Computed values

- cubic perovskite KMnF3 in Pm-3m: GGA-PBEsol largest spin moment on one atom 4.080 μB [experiment: ordered moment 5 μB (perovskite, for Mn)]
- VReS4, sheet, +2% biaxial strain in its plane: HSE electron affinity 4.74 eV
- TiSi3O8 in P-4m2, no. 115, +2% uniaxial strain along [001], other dimensions held: r²SCAN energy relative to the unstrained cell 4.043 meV/atom, uniaxial stress, positive in tension 3.466 GPa
- W3MoTe8 in Pm, at 1.5 GPa: PBE+D3(BJ) longest distance from Te to its first shell of neighbours 2.804 Å, change in volume -2.823 %
- Sr3SbCl3 in Pm-3m: PBE+D3 (remark: doubtful: it includes the strain energy of another functional's geometry) energy of formation -2.00 eV per atom
- Li4SrSe2Br2 in P4/mmm, no. 123: GGA-PBE (remark: doubtful) mean electron mass 0.68 electron masses
- Bi2Te3 (bismuth telluride), two-dimensional (2D) nanosheet: HSE06@PBE computed band gap 1.37 eV
- CoNiTi2O6 in R3, no. 146: PBE+U volume 10.5 Å³ per atom
- Ga5BP6 in Cm: GGA-PBEsol (remark: without LO-TO splitting) top optical phonon 620 cm⁻¹
- BiSb3SeTe5 in Cm, no. 8, -1% biaxial strain in the (001) plane: PBEsol+D3 computed band gap 0.20 eV
- NaMnMo2O8 in C2/c, no. 15: PBE+U volume 12.1 Å³ per atom
- Sc2AsN in Cm: GGA-PBEsol hole mass (harmonic mean over directions) 0.482 m_e